{"compound": "the second intermediate in the aqueous cleavage of the Si-O bond of SiF3-OSiH3 (a cluster model of SiO2) by water", "system": "2 further explicit waters, in pure water, associative path; at this point: adduct", "method": "B3LYP-D4/C-PCM", "Si(central)–O(leaving) bond length [Å]": 1.650}
{"compound": "low-cristobalite SiO2(101) (single-silanol coverage: 4.9 nm⁻²)", "system": "band of the C-C stretch of CH bonded to two C and Hf (the lower in wavenumber of 2 such; 2 modes per cell) at the reacting site after the step O-H* + HfCp2Cl2 → O-Hf(C5H5)2Cl* + HCl, 1.6 nm² surface cell", "method": "r2SCAN+rVV10", "remark": "not checked against measurements; the product may have lower forms", "IIR per cell (E ⊥ surface) [km/mol]": 2.2}
{"compound": "aluminium nitride (AlN)", "system": "carbon incorporated on the nitrogen sublattice neighboring magnesium incorporated on the aluminum sublattice, charge +1, spin 1/2, about C1 symmetry, nucleus: Al with 4 N at 1.87 to 1.99 Å, 3.0 Å from the atom with the most spin", "method": "PBEsol on HSE06 geometries", "remark": "this charge is never the stable one", "quadrupole coupling constant CQ(²⁷Al) [MHz]": 8.95, "∫(ρ↑ − ρ↓) dV over the atom's Voronoi cell [electrons]": 0.013}
{"compound": "amorphous Ga2O3 (a-Ga2O3)", "system": "Ga atom (bonded to 5 O; 3.80 Å from the defect) at an O vacancy holding two H (charge 0; as two H on metals; the missing O was bonded to 3 Ga; nearest metals Ga at 1.8 Å, Ga at 1.9 Å, Ga at 2.0 Å, Ga at 2.8 Å and Ga at 3.2 Å)", "method": "r2SCAN", "remark": "such values missed their lab check; a learned potential made the glass", "gallium-71 quadrupolar coupling C_Q [MHz]": 10.8, "quadrupole asymmetry parameter η": 0.15}
{"compound": "the gas-phase ligand exchange Ru(acac)2(CO)2 + SiH(CH3)3 → RuH(acac)(CO)2 + Si(CH3)3(OC(CH3)(CHC(CH3)(O)))", "system": "acac: acetylacetonate", "method": "ωB97X-D3(BJ)", "distance between the Ru and O atoms of the reacting bond in the first reactant [Å]": 2.05, "Ru–O Mayer bond order in the first reactant (reacting bond)": 0.96, "net charge on the Ru atom in reactant 1 by Hirshfeld partitioning [e]": 0.45, "r(Si-H) for the reacting bond of reactant 2 [Å]": 1.49, "BO_Mayer(Si–H) of the reacting bond in reactant 2": 0.94, "q_Hirshfeld(Si) in reactant 2 [e]": 0.36}
{"compound": "monoclinic HfO2", "space_group": "P21/c", "system": "W on Hf's site next to interstitial H, net spin 2 μB at charge -1 and 1 μB at charge -2, in a metastable form at charge -1", "method": "r2SCAN", "remark": "this method missed its lab check", "(2-/-) charge transition level above the VBM [eV]": 4.15, "(2-/-) charge transition level below the CBM [eV]": 0.44}
{"compound": "F migration toward the Al-terminated (110) face of Al3Ti from below", "system": "F coverage 5.7 atoms/nm² (4 per cell), most weakly bound atom moving from its most stable subsurface site (depth ≤ 2.15 Å) to its most stable surface site, the rest staying adsorbed", "method": "rev-vdW-DF2", "remark": "not checked against measurements; a lower route may have been missed", "overall activation barrier Ea (not ZPE-corrected) [eV]": 1.18, "ZPE-corrected barrier minus uncorrected barrier [eV]": 0, "rate prefactor ν at 300 °C [s⁻¹]": 3.6e+12}
{"compound": "polar orthorhombic (Pca21) HfO2 with La on 12.5% of the cation sites and compensating vacancies on 3.12% of the O sites", "system": "clamped to the polar phase's (001) plane at +2% biaxial strain, in its own lowest orientation, one quasi-random Hf28La4O62 cell", "method": "PBEsol", "remark": "not checked against measurements; the polar phase is strongly distorted", "energy relative to the polar o-phase (Pca2_1) film [meV per formula unit]": -12.4}
{"compound": "m-zirconium(IV) oxide", "system": "aluminum incorporated on the zirconium sublattice, charge -1, C1 symmetry, atom: the defect's Al, with 6 O as neighbours", "method": "r2SCAN", "largest principal self-force constant with all other atoms frozen [eV/Å²]": 15.7, "middle eigenvalue of the on-site force-constant matrix with all other atoms held fixed [eV/Å²]": 12.1, "smallest eigenvalue of the on-site force-constant matrix with all other atoms held fixed [eV/Å²]": 8.11}
{"compound": "Si(100)(2×1) with 0.5 ML OH and 0.5 ML H paired on each dimer, with OH confined to one side of the row", "system": "N atom (bonded to 2 C and Hf; one of 4 alike) of intact adsorbed Hf(NEtMe)4, coverage 0.42 × 10¹⁴ cm⁻²", "method": "r2SCAN ΔSCF on r2SCAN+rVV10 geometries", "remark": "not checked against measurements; the surface is metastable, as it has a lower form; at best metastable, as a reacted form is lower", "EB(N 1s) − EB(N 1s of N bonded to 2 C and one Hf in gaseous TEMAH) [eV]": -0.42, "initial-state component of the N 1s XPS chemical shift relative to nitrogen bonded to 2 C and Hf in gaseous tetrakis(ethylmethylamido)hafnium [eV]": 0.40, "final-state contribution to the N 1s core-level shift relative to N bonded to 2 C and Hf in gas-phase Hf(NEtMe)4 [eV]": -0.82}
{"compound": "tetragonal hafnium(IV) silicate (HfSiO4)", "space_group": "I41/amd", "system": "aluminum incorporated on the silicon sublattice neighboring a hydrogen interstitial, global-minimum configuration found for each charge state", "method": "DD-r2SCAN", "remark": "not checked against measurements", "(0/+) charge transition level above the VBM [eV]": 1.04, "pressure coefficient of ε(+1/0) − EV [meV/GPa]": -4, "linear pressure coefficient of E_CBM − ε(+1/0) [meV/GPa]": 28}
{"compound": "cubic scandium sesquioxide", "system": "titanium incorporated on the scandium sublattice neighboring a vacancy on the scandium sublattice, lowest-energy structure on the migration pathway", "method": "r2SCAN", "remark": "a rival form or path lies close; not checked against measurements", "relaxation volume at charge -2, Fermi level at the top of the valence band [Å3]": 1.8, "relaxation volume of the defect with charge -2, electron chemical potential at the CBM [Å3]": -0.8}
{"compound": "aqueous cleavage of the Si-O bond of SiF-O at a corner of the cube Si8O12, whose other corners bear H (a cluster model of SiO2) by H3PO4", "system": "1 M etchant, 3 more waters treated explicitly, associative channel", "method": "ωB97M-V/SMD//B3LYP-D4", "remark": "this method missed its lab check", "Gibbs free energy of activation ΔG‡ at 25 °C for the greatest climb from the reactants or any previously reached minimum [kJ mol⁻¹]": 75.5, "common logarithm of the transition-state theory (TST) rate per bond per second in 1 molar etchant at 25 °C": -0.4, "Eyring log(k2/M⁻¹ s⁻¹) per bond at 25 °C and infinite dilution": -0.4}
{"compound": "Ru(0001) (clean)", "system": "band of the symmetric N-C stretch of CH3 bonded to N (one mode per cell) at the reacting site before the step NMe2* → NMe* + CH3* (earlier: NMe2 is adsorbed alone), 1.0 nm² surface cell", "method": "PBEsol", "d_avg of the bonds involved in the stretching mode [Å]": 1.458}
{"compound": "a-HfO2/a-In2O3 stack", "system": "In atom (bonded to 5 O at 2.03 to 2.24 Å; 2.9 Å from the defect's centre; 2.5 Å into the amorphous In2O3 from the interface) at an O vacancy with added NH (charge +5; spin moment 1 μB; 1.3 Å into the amorphous In2O3 from the interface) in a stack", "method": "HSE06 ΔSCF", "remark": "atoms' shifts narrowly missed their lab check; one small model of the interface; the mean of any spin-split line; includes a wider rearrangement of the stack; atoms move off their sites; the passivant doesn't stay bonded at the defect", "ΔBE(In 3d) vs. the interior mean of defect-free amorphous In2O3 [eV]": 0.92}
{"compound": "the aqueous cleavage of the Si-Si bond of Si(OH)3-SiH2F (a cluster model of silicon) by F⁻", "system": "3 further explicit waters, etchant at 1 mol/L, associative path", "method": "ωB97M-V/SMD//B3LYP-D4", "remark": "this method missed its lab check", "gas-phase electronic energy term in the Gibbs free energy barrier ΔG‡ at 25 °C [kJ mol⁻¹]": -127.7, "implicit-solvent correction to the activation free energy at 25 °C [kJ mol⁻¹]": 106.2, "zero-point correction to the Gibbs free energy barrier at 25 °C [kJ mol⁻¹]": 10.1, "thermal enthalpy contribution to the Gibbs free energy of activation at 25 °C [kJ mol⁻¹]": -2.4, "entropy correction (-TΔS) to the Gibbs activation energy at 25 °C [kJ mol⁻¹]": 57.8}
{"compound": "amorphous mixed oxide of indium, gallium and zinc in the atomic proportions 3:1:1", "system": "O atom (bonded to 2 In and 1 Ga; 3.23 Å from the defect) at an O vacancy with one H 3.6 Å away (charge -1; as H on metal; the missing O was bonded to 3 In; the metals nearest to the vacant site are Ga at 1.7 Å, In at 1.7 Å, In at 2.3 Å, In at 3.1 Å and In at 3.1 Å)", "method": "r2SCAN", "remark": "not checked against measurements; a learned potential made the glass; it may ionize in a larger cell; metals trap two of the electrons, and in HSE06 such forms are almost never as stable as charge +1; without the cell's charged background, about 0.2 eV higher per unit of positive charge; with the core hole its sign may differ", "initial-state O 1s core-level binding energy shift relative to the O average in the defect-free film [eV]": -0.21, "initial-state oxygen 1s core-electron binding energy minus that of the same atom without the defect [eV]": -0.09}
{"compound": "initially clean β-Si3N4(10-10) with 2.3 N/nm² replaced by Br (3 Br per N)", "system": "reaction N(surface) + 3 HBr(g) → 3 Br(surface) + NH3(g), 1.32 nm² supercell", "method": "RPBE//r2SCAN+rVV10", "remark": "not checked against measurements; a rebuilt layer, which a real surface needn't reach", "integral reaction energy at this coverage, averaged from zero coverage [eV]": -3.61, "mean differential reaction energy over the coverage step from 1.5 per nm² to this coverage [eV]": -1.38}
{"compound": "Pt", "space_group": "Fm-3m", "system": "I migration by the interstitial mechanism, on the way I takes a site of Pt and pushes that atom out", "method": "PBEsol + harmonic transition-state theory on rescaled r2SCAN geometries and vibrations", "remark": "not checked against measurements; run without spin, though r2SCAN would give the crystal moments; the small cell strains the interstitial, raising its energy; the small cell strains the saddle, raising its energy; one saddle of the network is mostly a move of host atoms, with an assumed prefactor; most of the impurity would be trapped at vacancies, so a measured diffusivity would be lower", "log₁₀ D (D in m²/s) at 100 °C": -14.6, "log₁₀ D (D in m²/s) at 400 °C": -10.8, "log₁₀ D (D in m²/s) at 800 °C": -9.2, "activation energy for diffusion from the Arrhenius slope at 400 °C [eV]": 0.62, "common logarithm of the diffusion frequency factor D₀ in m²/s at 400 °C": -6.2}
{"compound": "silicon (amorphous, hydrogenated, 10 at.% H, cell formula H12Si108)", "system": "reaction Si-H + H2S → Si-SH + H2 of one molecule with one Si-H bond, selected Si–H bond, r = 1.5 Å, low TS energy, Si (attacked) bound to 1 H and 3 Si, H (leaving) bound to 1 Si", "method": "rev-vdW-DF2 on r2SCAN+rVV10 geometries", "remark": "barely checked against measurements; a learned potential made the glass; other bonds change too; probably about 0.2 eV too low, to judge by coupled cluster on molecules; the highest of 3 saddles; includes the molecule's move from another atom, where it may react more easily; a higher saddle may lie on the way; the gap nearly closes, so one determinant may be unreliable", "activation energy relative to the molecule's lowest-energy state next to the bond [eV]": 0.73}
{"compound": "bilayer with ZrS2 below and SnSSe above, AbC AcB stacking, SnSSe layered S-Sn-Se from the bottom", "system": "site letters run upward, cations lowercase and anions uppercase, layers constrained to equal in-plane lattice constants", "method": "HSE06 on r2SCAN+rVV10 geometries", "remark": "not checked against measurements", "calculated band gap [eV]": 1.65}
{"compound": "As dangling bond with two Ga and one Al back bonds near the interface between Al2O3 and As-terminated GaAs(001)", "system": "1.0 Å into the GaAs from interface 2, the lower As-terminated (001) face of GaAs against Al2O3, total charge 0, reaction: As-H + H′2 → As-H′ + HH′", "method": "HSE06 + transition-state theory with a kT/h prefactor", "remark": "one path at one site in one model; more than one step, with one saddle converged; not checked against measurements", "log10 kf (kf in s⁻¹, ZPE-corrected) at 125 °C": -5.7, "log10 kf (kf in s⁻¹, ZPE-corrected) at 400 °C": 2.2, "log10(k_rev/s⁻¹) with zero-point energy correction at 125 °C": -7.9, "log10(k_rev/s⁻¹) with zero-point energy correction at 400 °C": 0.8}
{"compound": "4H-SiC", "space_group": "P63mc", "system": "B on C's site next to P on C's site, 4H polytype, charge +1, spin 1/2, on the quasi-cubic site of C and the quasi-cubic site of C, about C1 symmetry, nucleus: Si with 3 C at 1.87 to 1.88 Å and 1 B at 2.01 Å, 2.01 Å from the atom with the most spin", "method": "HSE06", "remark": "the isotropic part lacks core polarization", "²⁹Si a_iso [MHz]": -38.3, "axial component b of the ²⁹Si hyperfine tensor (A∥ = a + 2b) [MHz]": -23.4}
{"compound": "unmodified iridium (111)", "system": "ordered monolayer of the phosphonic acid C11H25O3P (R-PO(OH)2 → RPO3H* + ½ H2, R = undecyl), coverage 3.93 molecules nm⁻², 1 per surface cell", "method": "optB88-vdW on rev-vdW-DF2 geometries", "remark": "this kind of calculation missed its lab check; such changes were mostly too negative; noisy by about 0.05 eV", "ΔWF upon coating [eV]": -2.00}
{"compound": "θ-aluminum(III) oxide", "space_group": "C2/m", "system": "magnesium incorporated on the aluminum sublattice neighboring magnesium incorporated on the aluminum sublattice, charge 0, spin 1, on the Al site with 6 O at a mean 1.93 Å and the Al site with 6 O at a mean 1.93 Å, about Ci symmetry, nucleus: Al with 6 O at 1.87 to 1.96 Å, 1.96 Å from the atom with the most spin, mean of 2 alike", "method": "HSE06", "remark": "the isotropic part lacks core polarization", "a_iso(²⁷Al) [MHz]": -7.66, "b(²⁷Al) = (A∥ − A_iso)/2 [MHz]": 0.53}
{"compound": "hexagonal Ti2AlC", "space_group": "P63/mmc", "system": "bismuth incorporated on the titanium sublattice", "method": "r2SCAN", "remark": "not checked against measurements", "Bi impurity formation energy, referenced to bulk Bi and bulk Ti [eV]": 5.01}
{"compound": "•As≡Ga3 dangling bond with an added F, near the interface of HfO2 on GaAs(110)", "system": "1.1 Å into GaAs from interface 2, bottom GaAs (110) face / HfO2", "method": "TASK", "remark": "one site in one model; one charge is only metastable; a lower structure may be missing; the passivant also bonds to other atoms; the passivant doesn't stay bonded at the defect; the defect moves or rebonds away from this site; a nearby site is lower; a lower state of another sort isn't counted; its depth differs with its charge; the same calculation in HSE06 missed its lab check", "(0/-1) charge transition level above the VBM of GaAs [eV]": -1.98}
{"compound": "anatase titanium(IV) oxide", "space_group": "I41/amd", "system": "manganese incorporated on the titanium sublattice, charge -1, spin 2, about D2d symmetry, nucleus: O with 1 Mn at 1.90 Å and 2 Ti at 1.95 Å, 1.9 Å from the atom with the most spin, mean of 2 alike", "method": "HSE06", "a_iso(¹⁷O) [MHz]": -0.05, "axial component of the ¹⁷O hyperfine tensor, (A∥ − A_iso)/2 [MHz]": 2.18, "e²qQ/h for ¹⁷O [MHz]": 2.79, "η": 0.46, "∫(ρ↑ − ρ↓) dV over the atom's Voronoi cell [electrons]": -0.005, "local p-channel spin population (PAW-sphere projection) [electrons]": -0.017}
{"compound": "bare θ-TaN(0001), ending in Ta", "system": "surface Ta atom (bonded to H and 3 N, and to S of the adsorbate; level with the adsorbate-free surface's top heavy atom) beside reacted EtSH (split into C2H5 (on Ta), S (on Ta) and H (on Ta)), coverage 1.12 × 10¹⁴ cm⁻²", "method": "r2SCAN ΔSCF on r2SCAN+rVV10 geometries", "remark": "its lab check passed, but had no case like this; the surface is metastable, as it has a lower form; other products may be lower", "ΔBE(Ta 4f7/2) vs. the substrate peak [eV]": -0.64, "initial-state component of the Ta 4f7/2 binding energy shift with respect to the substrate line [eV]": -0.25, "final-state relaxation term in BE(Ta 4f7/2) − BE(substrate Ta 4f7/2) [eV]": -0.39}
{"compound": "monolayer MoSe2", "system": "etch step ClF3(g) → ClF2 (near the surface, with no covalent bond to it) + F (on 1 Se), where the ClF2 is held as an anion (ClF3 breaking its Cl-F bond), 1.51 nm² cell", "method": "HSE06-D3(BJ)//r2SCAN+rVV10", "remark": "not checked against measurements", "reaction barrier measured from the adsorbed initial state [eV]": 0.41, "E(TS) − E(separated reactants) [eV]": 0.07, "Ea,rev [eV]": 0.93}
{"compound": "bare W(110)", "system": "band of the skeletal bend at N bonded to two C and two W (mixed with the antisymmetric W-N stretch of N bonded to two C and two W; the 2nd highest in wavenumber of 3 such; one mode per cell) at the reacting site after the step SiMe3(NMe2) → SiMe3* + NMe2*, 1.1 nm² cell", "method": "rev-vdW-DF2", "remark": "such values missed their lab check in r2SCAN+rVV10; the product may have lower forms", "vibrational frequency in the harmonic approximation [cm⁻¹]": 382}
{"compound": "monolayer HfS2 on a polar monolayer of CuInP2Se6", "system": "√3×√3 on 1×1 cells, rotated by 30°, the polar layer strained to fit, as the polar layer's dipole switches from away from HfS2 to toward it", "method": "rev-vdW-DF2 with spin-orbit coupling", "remark": "not checked against measurements; rough, as the gap is nearly or fully closed", "change in valence band alignment (VBM of HfS2 referenced to the polar layer's VBM) [eV]": -0.263, "shift of the HfS2 conduction band minimum relative to that of the polar layer [eV]": -0.282, "change in the interlayer electrostatic potential offset (mean over HfS2 atoms minus mean over polar-layer atoms) [V]": 0.272}